Simulation summary

| Formula | System | Method | Remark | Result |
|---|---|---|---|---|
| bcc W Σ5 (310)[001] symmetrical tilt grain boundary containing Sn | 1.26 solute atoms per nm² | r²SCAN | this method missed its lab check | solute segregation energy from its most stable site in bulk W to the most favourable segregation site (negative for exothermic segregation) -1.03 eV |
| B diffusion along the coincidence interface of W(110) with N-terminated TiN(111) | matched at 14:13 surface cells, rotated by 0.8°, TiN strained by 0.8% and -2.2% | r²SCAN | this method missed its lab check; an idealized interface | segregation energy from the W lattice interior, most stable bulk site as reference (negative = stable segregation) -2.08 eV |